DFT results

DFT (PBEsol) gives rhombohedral WLi8O6 (R-3) a formation energy of -1.88 eV/atom.
DFT (PBEsol) predicts that rhombohedral TiSiC2 (R3m) has a formation energy of -0.10 eV/atom.
DFT (PBE) gives InGaTe3 (R3c) a formation energy of -0.16 eV/atom.
DFT-LDA gives tetragonal strontium hafnate (P4/mbm) a formation energy of -3.81 eV/atom. Measurements on SrHfO3 (monoclinic) find a formation enthalpy of -1827 kJ/mol, or -3.787 eV/atom.
DFT (PBE) predicts that BaMg2Al2 (Cm) has a formation energy of -0.09 eV/atom.
DFT (PBE) predicts that tetragonal AlCu2Hf (P4mm) has a formation energy of -0.20 eV/atom.
PBE+D3(BJ) gives TiMoS4 (P-6m2) a formation energy of -1.13 eV/atom.
r2SCAN meta-GGA predicts that cubic Al2Nb (Fm-3m) has a formation energy of 0.46 eV/atom.
MACE-MPA-0 (machine-learned potential) gives trigonal GaB2PAs2 (P3m1) a formation energy of -0.02 eV/atom.
PBE+D3(BJ) predicts that trigonal Bi2SbS3 (P3m1) has a formation energy of -0.33 eV/atom.
DFT (PBEsol) predicts that trigonal ZrSiC2 (P3m1) has a formation energy of 0.00 eV/atom.
DFT (PBE) gives orthorhombic NiCoMoSi6 (Imm2) a formation energy of -0.24 eV/atom.